1. Si(001)-(2×1):H, reaction GeH3(g) + H* → GeH4(g) (abstraction by a radical) at a surface Ge atom next to Ge, 2.36 nm² surface cell: HSE06-D3(BJ)//r2SCAN+rVV10 with a ωB97M-V cluster correction (remark: r2SCAN+rVV10 missed its lab check on barriers; no saddle was found) maximum rise in energy from any state to a later one on the full reaction and desorption profile 0.28 eV
2. hydroxylated monoclinic ZrO₂(001) surface bearing 7.5 bridging OH per nm², reaction O-H* + TaCl5 → O-TaCl4* + HCl (first ligand exchange), 1.07 nm² surface cell: rev-vdW-DF2//r2SCAN+rVV10 (remark: r2SCAN+rVV10 missed its lab check on barriers; a higher saddle may lie on the way; a lower path may exist; the path ends above the lowest product, and the step's own rise may be far lower; the saddle may be that of another motion) maximum rise in energy from any state to a later one on the full reaction and desorption profile 1.54 eV
3. dehydroxylated α-quartz SiO₂(0001) with siloxane bridges, etch step (*O)3SiF + HF(g) + HF(g) → (*O)2SiF2 + *OH + HF(g) (HF breaking the Si-O back bond, with a second HF as the proton's relay; once the site has reacted with 1 HF), 1.44 nm² supercell: r2SCAN+rVV10 (remark: this method missed its lab check on barriers; a better way to the gas may need less) largest forward energy span between any two states of the reaction profile, including desorption 0.90 eV
4. (001) surface of SnF₄, ligand transfer F* + Hhfac → hfac* + HF, which hands hfac to a top Sn atom (originally bonded to 6 F), surface unit cell of 1.65 nm²: RPBE//r2SCAN+rVV10 (remark: r2SCAN+rVV10 missed its lab check on barriers; a higher saddle may lie on the way; a more strongly bound state lies off this path) effective activation energy E_a,eff (largest uphill climb from any state to a later one, desorption included) 1.18 eV
5. fluorinated β-phase Ga₂O₃(010) with 11.6 F per square nanometre, ligand transfer F* + SiCl2(CH3)2 → Cl* + SiFCl(CH3)2, which hands Cl to a top Ga atom (originally bonded to 3 F and 2 O), surface unit cell of 1.37 nm²: RPBE//r2SCAN+rVV10 (remark: r2SCAN+rVV10 missed its lab check on barriers; a more strongly bound state lies off this path; the ligand ends on another atom; the surface is metastable, as it has a lower form) effective activation energy E_a,eff (largest uphill climb from any state to a later one, desorption included) 0.73 eV
6. carbon diffusion from below toward the Ru(101̄1) surface, from the preferred subsurface site in the top 2.15 Å to the preferred adsorption site, at 1.5 C atoms per nm²: BEEF-vdW on rescaled rev-vdW-DF2 geometries (remark: the same calculation in rev-vdW-DF2 missed its lab check) overall activation energy (no ZPE) 0.03 eV
7. hydroxylated rutile SnO2(110), with 4.7 terminal OH and 4.7 bridging OH per nm², reaction O-H* + Sn(OtBu)4 → O-Sn(OtBu)3* + tBuOH (first ligand exchange), 1.29 nm² cell: HSE06-D3(BJ)//r2SCAN+rVV10 (remark: r2SCAN+rVV10 missed its lab check on barriers; no saddle was found; sensitive to the slab's thickness; the path ends above the lowest product, and the step's own rise may be far lower) maximum uphill energy along the full pathway through desorption, from any state to any later one 0.63 eV
8. outward diffusion of B at the Al-terminated γ-TiAl(110) surface, indices of the four-atom cell, 1.5 B atoms/nm², from its most stable site up to 2.15 Å deep to that on the surface: BEEF-vdW on rescaled rev-vdW-DF2 geometries (remark: not checked against measurements) overall activation energy (no ZPE) 1.73 eV
9. O migration (inward) at NiAl(100) (Al termination), oxygen coverage 1.5 nm⁻², from the most favorable site on the surface to the most favorable one at most 2.15 Å beneath it: RPBE on rescaled rev-vdW-DF2 geometries (remark: not checked against measurements; run without spin, though it may be magnetic) overall activation energy (no ZPE) 3.46 eV
10. (110) surface of MgF₂, ligand transfer F* + SiHCl(CH3)2 → H* + SiFCl(CH3)2, which hands H to a top Mg atom (originally bonded to 5 F), surface unit cell of 1.58 nm²: ωB97M-V//r2SCAN+rVV10 (remark: r2SCAN+rVV10 missed its lab check on barriers; a lower path may exist; the barrier may be largely the molecule's release from another site; the ligand ends on another atom) effective activation energy E_a,eff (largest uphill climb from any state to a later one, desorption included) 1.91 eV
11. Nb(110) with a terrace Br density of 0.8 per nm², etch step *NbBr2 + *Br → NbBr3(g) (the Nb is an adatom, and takes Br from the terrace), surface unit cell of 1.23 nm²: r2SCAN+rVV10 (remark: not checked against measurements; a higher saddle may lie on the way; the open-shell product is less sure) effective activation energy E_a,eff (largest uphill climb from any state to a later one, desorption included) 6.51 eV
12. outward diffusion of S at the Si-terminated C49-TiSi2(021) surface, axes a < c < b, 1.2 S atoms/nm², from its most stable site 2.37 to 4.73 Å deep to that up to 2.37 Å deep: r2SCAN+rVV10 on rescaled rev-vdW-DF2 geometries (remark: not checked against measurements; the real surface would probably be partly covered by its own adatoms; metastable, as a structure with a displaced host atom lies over 1 eV lower) overall activation energy (no ZPE) 1.10 eV